HfO2/SiO2 on Si0.75Ge0.25(001) strained to Si, Si atom (bonded to 1 H at 1.49 Å, 2 Si at 2.35 to 2.36 Å and 1 Ge at 2.40 Å; bonded to the added H; 1.5 Å into the Si0.75Ge0.25 from the Si0.75Ge0.25/SiO2 interface at the channel's upper face) at a Si vacancy with added H (charge 0; spin moment 1 μB; 2.7 Å into the Si0.75Ge0.25 from the Si0.75Ge0.25/SiO2 interface at the channel's upper face) in a stack
functional: PBEsol ΔSCF on HSE06 geometries
remark: atoms' shifts narrowly missed their lab check; one small model of the interface; the alloy is an ordered stand-in; the frozen core made Si's shifts 12% too large in test molecules
initial-state term of the Si 2p XPS chemical shift, measured from the mean peak position within the Si0.75Ge0.25 layer of the defect-free model: -0.42 eV
screening part of ΔBE(Si 2p) vs. avg. BE inside defect-free Si0.75Ge0.25: 0.24 eV

hydroxylated β-Ga2O3(010) surface with 5.8 terminal and 5.8 bridging OH groups per nm², C atom (in C9H21O3Ti; bonded to 3 H and C; one of 6 alike) of the adsorbed product of the step O-H* + Ti(OiPr)4 → O-Ti(OiPr)3* + iPrOH, θ = 0.73 nm⁻²
functional: r²SCAN ΔSCF on r²SCAN+rVV10 geometries
remark: its lab check passed, but had no case like this; the product may have lower forms
C 1s core ionization energy (relative to the vacuum level of the surface with no adsorbate, calibrated using one experimental peak): 289.85 eV

amorphous multicomponent oxide with In, Ga and Zn cations in a mole ratio of 10:1:1, O atom (bonded to 3 In and 1 Zn; 3.29 Å from the defect) at an O vacancy holding one H (charge -1; as H on metal; the missing O was bonded to 4 In; nearest metals In at 2.0 Å, In at 2.5 Å, In at 2.5 Å, Ga at 2.7 Å and In at 3.2 Å)
functional: LAK on r²SCAN geometries
remark: such values missed their lab check; a learned potential made the glass; it may ionize in a larger cell; metals trap two of the electrons, and in HSE06 such forms are almost never as stable as charge +1; includes a lasting rearrangement of the glass; the sign means little, as η is near 1
C_Q (e²qQ/h) of ¹⁷O: 1.88 MHz

single interstitial Ir atom in a-LaAlO3, q = +3, midgap Fermi level, mean over the most stable site in each supercell
functional: DFT (r2SCAN)
remark: not checked against measurements; a learned potential made the glass
incorporation energy with respect to bulk Ir: 4.18 eV
solution energy relative to a free Ir atom: -2.92 eV